{"formula": "Sc₂Se₂Te", "sg": "Immm, no. 71", "xc": "r²SCAN+SOC", "electron effective mass [m_e]": 0.59}
{"formula": "LaMg₂As₂", "sg": "P-3m1, no. 164", "xc": "PBEsol", "formation enthalpy [eV atom⁻¹]": -0.9}
{"formula": "Sr₄Te₂BrCl₃", "sg": "Cm, no. 8", "xc": "LDA", "remark": "doubtful: it includes the strain energy of another functional's geometry", "E_mix (ref. Sr₂TeBr₂ and Sr₂TeCl₂, both P-3m1) [meV atom⁻¹]": 4.893}
{"formula": "BiCsTe₂", "sg": "R-3m, no. 166", "xc": "r²SCAN", "remark": "without LO-TO splitting", "highest phonon wavenumber at q = 0 (without LO–TO splitting) [1/cm]": 126}
{"formula": "Mg3Nb2O8", "sg": "C2/m", "case": "-4.5% uniaxial strain along [001], other dimensions held", "xc": "PBEsol", "remark": "without LO-TO splitting", "highest phonon wavenumber at q = 0 (without LO–TO splitting) [1/cm]": 861}
{"formula": "cubic indium phosphide", "sg": "F-43m, no. 216", "case": "(110) in-plane biaxial strain of -1%", "xc": "GFN1-xTB (tight binding)", "strain energy [meV atom⁻¹]": 1.849, "mean in-plane stress σ_∥ (positive = tensile) [GPa]": -1.125}
{"formula": "HfTi2", "sg": "P-62m", "case": "on the lattice of HfZr2", "xc": "LDA", "calculated energy band gap [eV]": 0.0}
{"formula": "Cu2In3", "sg": "P-3m1", "xc": "LDA", "volume [Å³/atom]": 18}